{"formula": "CoV2Se4", "sg": "C2/m", "xc": "r2SCAN", "single-crystal elastic constant C44 [GPa]": 60.9, "single-crystal elastic constant C55 [GPa]": 47.9, "single-crystal elastic constant C66 [GPa]": 31.0, "single-crystal elastic constant C15 [GPa]": -10.2, "single-crystal elastic constant C25 [GPa]": 7.0, "single-crystal elastic constant C35 [GPa]": -1.4}
{"formula": "SnAl4Ga3Ba2", "sg": "P-4m2, #115", "xc": "r2SCAN", "unscreened Drude ħω_p [eV]": 4.54, "smallest principal Drude plasma energy ħω_p [eV]": 1.71, "ħω of the lowest plasmon [eV]": 11.95, "absorptance averaged over the solar spectrum in the opaque limit [%]": 39, "VLT (10 nm film) [%]": 15, "width of the photon-energy range with hyperbolic dispersion [eV]": 0.19}
{"formula": "CoFe2", "sg": "P-3m1, #164", "xc": "r2SCAN", "shortest Fe–Co bond length [angstrom]": 2.45, "shortest Fe–Fe distance [angstrom]": 2.46}
{"formula": "PtPdF6", "sg": "P2_1/c, #14", "xc": "r2SCAN", "formation energy relative to the convex hull [meV/atom]": 11, "cohesion energy [eV per atom]": 3.39, "volumetric mass density [g cm⁻³]": 6.37, "energy of formation including the spin-orbit interaction [eV per atom]": -1.532}
{"formula": "InLa2", "sg": "Cmcm, #63", "xc": "r2SCAN", "average QTAIM atomic volume of La [Å^3]": 29.1, "average QTAIM atomic volume of In [Å^3]": 37.1}
{"formula": "Al4ZnCu3La2", "sg": "P-4m2, #115", "xc": "r2SCAN", "lanthanum 5d density of states at the Fermi energy per eV per lanthanum atom": 1.09, "lanthanum 4f density of states at the Fermi energy per eV per lanthanum atom": 0.074, "copper 3d density of states at the Fermi energy per eV per copper atom": 0.12, "zinc 3d density of states at the Fermi energy per eV per zinc atom": 0.015, "aluminum 3p density of states at the Fermi energy per eV per aluminum atom": 0.48}
{"formula": "Ba2ZnIn3Al4", "sg": "P-4m2", "xc": "r2SCAN", "average partial charge on barium by Bader partitioning [e]": 1.20, "average partial charge on zinc by Bader partitioning [e]": -0.56, "average partial charge on indium by Bader partitioning [e]": -1.06, "average partial charge on aluminum by Bader partitioning [e]": 0.34}
{"formula": "CeHBrCl", "sg": "P-6m2", "xc": "r²SCAN+rVV10", "average volume per atom [Å3/atom]": 23.2}